Within r²SCAN, amorphous Ni₅₅Ir₁₈P₁₈Ta₉ (remark: a learned potential made the glass) is found to have a c_v (harmonic, 100 K) of 0.159 kJ/(kg K), a c_v (harmonic, 150 K) of 0.208 kJ/(kg K), a c_v (harmonic, 200 K) of 0.233 kJ/(kg K), a c_v (harmonic, 250 K) of 0.248 kJ/(kg K), a c_v (harmonic, 300 K) of 0.257 kJ/(kg K) and a c_v (harmonic, 400 K) of 0.267 kJ/(kg K).

Within r2SCAN+rVV10, amorphous C64H36 at 2.627 g/cm³ (remark: a learned potential made the glass; the glass is under strong stress) is found to have a c_v (harmonic, 500 K) of 1.46 kJ/(kg K) and a c_v (harmonic, 600 K) of 1.72 kJ/(kg K).

Within r2SCAN+rVV10, amorphous In57Mg30Al13 oxide (remark: a learned potential made the glass) is found to have a c_v (harmonic, 100 K) of 0.183 kJ/(kg K), a c_v (harmonic, 150 K) of 0.281 kJ/(kg K), a c_v (harmonic, 200 K) of 0.358 kJ/(kg K), a c_v (harmonic, 250 K) of 0.415 kJ/(kg K), a c_v (harmonic, 300 K) of 0.456 kJ/(kg K) and a c_v (harmonic, 400 K) of 0.508 kJ/(kg K).

Within r²SCAN, amorphous Fe₆₅B₂₄Ni₁₁ (remark: a learned potential made the glass) is found to have a c_v (harmonic, 100 K) of 0.232 kJ/(kg K), a c_v (harmonic, 150 K) of 0.335 kJ/(kg K), a c_v (harmonic, 200 K) of 0.400 kJ/(kg K), a c_v (harmonic, 250 K) of 0.441 kJ/(kg K), a c_v (harmonic, 300 K) of 0.468 kJ/(kg K) and a c_v (harmonic, 400 K) of 0.500 kJ/(kg K).

Within r2SCAN+rVV10, amorphous Hf₀.₈Zr₀.₁₁Mg₀.₀₉O₁.₀₆N₀.₅₇ (remark: a learned potential made the glass) is found to have a c_v (harmonic, 500 K) of 0.325 kJ/(kg K) and a c_v (harmonic, 600 K) of 0.335 kJ/(kg K).

amorphous Ni₅₂Ir₃₉Ta₉ was studied in r²SCAN (remark: a learned potential made the glass; some cells are partly ordered), where its c_v (harmonic, 500 K) equals 0.200 kJ/(kg K) and its c_v (harmonic, 600 K) equals 0.202 kJ/(kg K).

amorphous Fe82P13Zr5 was studied in r²SCAN (remark: a learned potential made the glass), where its c_v (harmonic, 100 K) equals 0.243 kJ/(kg K), its c_v (harmonic, 150 K) equals 0.331 kJ/(kg K), its c_v (harmonic, 200 K) equals 0.378 kJ/(kg K), its c_v (harmonic, 250 K) equals 0.404 kJ/(kg K), its c_v (harmonic, 300 K) equals 0.420 kJ/(kg K) and its c_v (harmonic, 400 K) equals 0.436 kJ/(kg K).

Within r2SCAN+rVV10, amorphous Al69Si26B5 oxide (remark: a learned potential made the glass) is found to have a c_v (harmonic, 500 K) of 1.01 kJ/(kg K) and a c_v (harmonic, 600 K) of 1.07 kJ/(kg K).

Within r2SCAN+rVV10, amorphous Si₀.₇₉Mg₀.₂₁O₁.₃₉N₀.₂₇ (remark: a learned potential made the glass) is found to have a c_v (harmonic, 500 K) of 0.988 kJ/(kg K) and a c_v (harmonic, 600 K) of 1.05 kJ/(kg K).

Within r2SCAN+rVV10, amorphous Sb₃₉Te₃₉As₂₂ (remark: a learned potential made the glass) is found to have a c_v (harmonic, 100 K) of 0.178 kJ/(kg K), a c_v (harmonic, 150 K) of 0.198 kJ/(kg K), a c_v (harmonic, 200 K) of 0.207 kJ/(kg K), a c_v (harmonic, 250 K) of 0.211 kJ/(kg K), a c_v (harmonic, 300 K) of 0.213 kJ/(kg K) and a c_v (harmonic, 400 K) of 0.216 kJ/(kg K).

amorphous Si89Al11 oxynitride with 56% N was studied in r2SCAN+rVV10 (remark: a learned potential made the glass), where its c_v (harmonic, 500 K) equals 0.965 kJ/(kg K) and its c_v (harmonic, 600 K) equals 1.03 kJ/(kg K).

amorphous Si₀.₄Al₀.₃₈B₀.₂₂O₁.₃N₀.₂₇ was studied in r2SCAN+rVV10 (remark: a learned potential made the glass), where its c_v (harmonic, 100 K) equals 0.250 kJ/(kg K), its c_v (harmonic, 150 K) equals 0.413 kJ/(kg K), its c_v (harmonic, 200 K) equals 0.555 kJ/(kg K), its c_v (harmonic, 250 K) equals 0.676 kJ/(kg K), its c_v (harmonic, 300 K) equals 0.776 kJ/(kg K) and its c_v (harmonic, 400 K) equals 0.928 kJ/(kg K).

amorphous Co₇₃Nb₁₆Si₁₁ was studied in r²SCAN (remark: a learned potential made the glass), where its c_v (harmonic, 100 K) equals 0.220 kJ/(kg K), its c_v (harmonic, 150 K) equals 0.298 kJ/(kg K), its c_v (harmonic, 200 K) equals 0.338 kJ/(kg K), its c_v (harmonic, 250 K) equals 0.361 kJ/(kg K), its c_v (harmonic, 300 K) equals 0.374 kJ/(kg K) and its c_v (harmonic, 400 K) equals 0.389 kJ/(kg K).

Within r2SCAN+rVV10, amorphous Al50Sr32Ti18 oxide (remark: a learned potential made the glass) is found to have a c_v (harmonic, 500 K) of 0.719 kJ/(kg K) and a c_v (harmonic, 600 K) of 0.748 kJ/(kg K).

amorphous Se₆₀Ge₂₃Ga₁₇ was studied in r2SCAN+rVV10 (remark: a learned potential made the glass), where its c_v (harmonic, 500 K) equals 0.322 kJ/(kg K) and its c_v (harmonic, 600 K) equals 0.324 kJ/(kg K).

amorphous B₃₉Si₆₁ (2.450 g/cm3) was studied in r2SCAN+rVV10 (remark: a learned potential made the glass), where its c_v (harmonic, 100 K) equals 0.275 kJ/(kg K), its c_v (harmonic, 150 K) equals 0.461 kJ/(kg K), its c_v (harmonic, 200 K) equals 0.613 kJ/(kg K), its c_v (harmonic, 250 K) equals 0.731 kJ/(kg K), its c_v (harmonic, 300 K) equals 0.820 kJ/(kg K) and its c_v (harmonic, 400 K) equals 0.938 kJ/(kg K).

amorphous Co₃₆Fe₃₆B₁₉.₂Si₄.₈Nb₄ was studied in r²SCAN (remark: a learned potential made the glass), where its c_v (harmonic, 100 K) equals 0.227 kJ/(kg K), its c_v (harmonic, 150 K) equals 0.323 kJ/(kg K), its c_v (harmonic, 200 K) equals 0.382 kJ/(kg K), its c_v (harmonic, 250 K) equals 0.419 kJ/(kg K), its c_v (harmonic, 300 K) equals 0.444 kJ/(kg K) and its c_v (harmonic, 400 K) equals 0.472 kJ/(kg K).

amorphous SiO₂-CaO (molar ratio 60:40) was studied in r2SCAN+rVV10 (remark: a learned potential made the glass), where its c_v (harmonic, 500 K) equals 0.915 kJ/(kg K) and its c_v (harmonic, 600 K) equals 0.964 kJ/(kg K).

amorphous Si₀.₆₄Mg₀.₃₆O₀.₄₆N₀.₇₉ was studied in r2SCAN+rVV10 (remark: a learned potential made the glass), where its c_v (harmonic, 500 K) equals 1.00 kJ/(kg K) and its c_v (harmonic, 600 K) equals 1.06 kJ/(kg K).

amorphous Fe₆₆Co₂₄B₁₀ was studied in r²SCAN (remark: a learned potential made the glass), where its c_v (harmonic, 500 K) equals 0.458 kJ/(kg K) and its c_v (harmonic, 600 K) equals 0.464 kJ/(kg K).

Within r2SCAN+rVV10, amorphous Si₀.₉₅B₀.₀₅O₁.₈₃N₀.₁ (remark: a learned potential made the glass; the cells have voids) is found to have a c_v (harmonic, 100 K) of 0.253 kJ/(kg K), a c_v (harmonic, 150 K) of 0.403 kJ/(kg K), a c_v (harmonic, 200 K) of 0.531 kJ/(kg K), a c_v (harmonic, 250 K) of 0.641 kJ/(kg K), a c_v (harmonic, 300 K) of 0.734 kJ/(kg K) and a c_v (harmonic, 400 K) of 0.877 kJ/(kg K).

Within r2SCAN+rVV10, amorphous Zn78Ga12W10 oxide (remark: a learned potential made the glass) is found to have a c_v (harmonic, 500 K) of 0.521 kJ/(kg K) and a c_v (harmonic, 600 K) of 0.537 kJ/(kg K).

Within r2SCAN+rVV10, amorphous Bi₂O₃-Al₂O₃-ZnO (molar ratio 55.8:21.2:23) (remark: a learned potential made the glass) is found to have a c_v (harmonic, 500 K) of 0.326 kJ/(kg K) and a c_v (harmonic, 600 K) of 0.335 kJ/(kg K).

amorphous HfO₂-ZrO₂-BaO (molar ratio 59:35:6) was studied in r2SCAN+rVV10 (remark: a learned potential made the glass), where its c_v (harmonic, 100 K) equals 0.133 kJ/(kg K), its c_v (harmonic, 150 K) equals 0.199 kJ/(kg K), its c_v (harmonic, 200 K) equals 0.251 kJ/(kg K), its c_v (harmonic, 250 K) equals 0.290 kJ/(kg K), its c_v (harmonic, 300 K) equals 0.318 kJ/(kg K) and its c_v (harmonic, 400 K) equals 0.353 kJ/(kg K).